{"formula": "Ni2PdSnO5", "sg": "P1", "xc": "r2SCAN+U+rVV10", "density [g/cm³]": 6.76, "energy above competing phases [meV/atom]": 203}
{"formula": "rhombohedral Co3Cu5", "sg": "R-3m", "xc": "GGA-PBEsol", "density [g/cm³]": 9.37, "energy above competing phases [meV/atom]": 112, "states at Fermi level [per eV per atom]": 0.80}
{"formula": "monoclinic PtRh2Se5", "sg": "C2/m", "xc": "r2SCAN+rVV10", "density [g/cm³]": 8.58, "energy above competing phases [meV/atom]": 24, "cohesive energy [eV/atom]": 4.38, "states at Fermi level [per eV per atom]": 0.30}
{"formula": "YCrMoN4", "sg": "P21/m", "xc": "r²SCAN", "density [g/cm³]": 5.13, "energy above competing phases [meV/atom]": 107, "cohesive energy [eV/atom]": 5.56}
{"formula": "Nb2V5BeSiB4", "sg": "P4/mcc", "xc": "r²SCAN", "density [g/cm³]": 6.03, "energy above competing phases [meV/atom]": 129, "cohesive energy [eV/atom]": 6.00, "states at Fermi level [per eV per atom]": 0.42}
{"formula": "monoclinic Sc2HfO5", "sg": "C2/c", "case": "treated as non-magnetic", "xc": "r²SCAN", "density [g/cm³]": 6.09, "cohesive energy [eV/atom]": 7.35}
{"formula": "orthorhombic Ti5NiN", "sg": "Cmc21", "xc": "r²SCAN", "density [g/cm³]": 5.20, "energy above competing phases [meV/atom]": 65, "cohesive energy [eV/atom]": 5.39, "states at Fermi level [per eV per atom]": 0.94}
{"formula": "monoclinic Cu5MnO4", "sg": "C2/m", "xc": "r2SCAN+U", "density [g/cm³]": 6.01, "energy above competing phases [meV/atom]": 53}
{"formula": "monoclinic CaNiIn2O5", "sg": "C2/m", "xc": "r2SCAN+U", "density [g/cm³]": 6.33, "energy above competing phases [meV/atom]": 30}
{"formula": "orthorhombic CoNi4Cu", "sg": "Pmmm", "xc": "r²SCAN", "density [g/cm³]": 9.27, "energy above competing phases [meV/atom]": 47, "cohesive energy [eV/atom]": 4.50, "states at Fermi level [per eV per atom]": 1.22}
{"formula": "tetragonal Au2UTe6", "sg": "P4/nmm", "xc": "r2SCAN+rVV10", "density [g/cm³]": 9.18, "energy above competing phases [meV/atom]": 117, "cohesive energy [eV/atom]": 3.47, "states at Fermi level [per eV per atom]": 0.54}
{"formula": "TaO2(NO3)", "sg": "P-421m", "xc": "r2SCAN+rVV10", "density [g/cm³]": 4.60, "energy above competing phases [meV/atom]": 26, "cohesive energy [eV/atom]": 5.56}
{"formula": "tetragonal Ru3Pt3Ga", "sg": "P4/nmm", "xc": "r²SCAN", "density [g/cm³]": 15.79, "energy above competing phases [meV/atom]": 147, "cohesive energy [eV/atom]": 5.67, "states at Fermi level [per eV per atom]": 0.77}
{"formula": "Sr3Y2Si3", "sg": "Cmce", "xc": "r²SCAN", "density [g/cm³]": 3.73, "energy above competing phases [meV/atom]": 62, "cohesive energy [eV/atom]": 4.02, "states at Fermi level [per eV per atom]": 0.46}
{"formula": "rhombohedral CsRb2TlAt4", "sg": "R-3m", "xc": "r2SCAN+rVV10", "density [g/cm³]": 5.40, "energy above competing phases [meV/atom]": 23}
{"formula": "orthorhombic NbInSn", "sg": "Ama2", "xc": "r²SCAN", "density [g/cm³]": 7.83, "energy above competing phases [meV/atom]": 23, "cohesive energy [eV/atom]": 4.14, "states at Fermi level [per eV per atom]": 0.12}